Calculated properties

[r2SCAN meta-GGA] tetragonal dysprosium sulfide DyS2 (P4/nmm): optical transmission window width above the lowest-energy plasmon = 0.00 eV, photon-energy span of the hyperbolic band = 1.98 eV, CIELAB chroma = 45, CIE L* = 72, CIE a* = 7, yellowness (b*) = 45